Calculated properties

| formula | symmetry | method | result |
|---|---|---|---|
| MnNiGa | No. 189 | r²SCAN | maximum local moment m_max 3.74 μ_B; saturation magnetization 1.16 T; Fermi-level spin polarization magnitude 47 %; ferromagnetic stabilization energy relative to the lowest competing magnetic order 89 meV per magnetic atom |
| Be2BPN4 | Pmn21 | HSE06 | theoretical minimum direct band gap 6.65 eV |
| PdPtBr4 | C2/c | HSE06+D3 | net magnetization 0.00 μB/atom |
| Tc3Ge | No. 166 | r²SCAN | E_form 0.22 eV atom⁻¹ |
| BaTiVF7 | No. 9 | r²SCAN | E_form -3.65 eV atom⁻¹ |
| Ca2TiF6 | P-3m1 | r²SCAN | cell volume per atom 12.7 Å^3/atom |
| K3TlV2O8 | No. 164 | r²SCAN | cell volume per atom 15.9 Å^3/atom |
| SrIr3GaSi | P-6m2 | r²SCAN | density ρ 12.21 g cm⁻³; energy relative to competing phases 5 meV per atom; cohesive energy 5.80 eV atom⁻¹; density of states at the Fermi level 0.47 per eV per atom |